PbSi5Ge6 (C222) by SCAN -> computed energy band gap 0.41 eV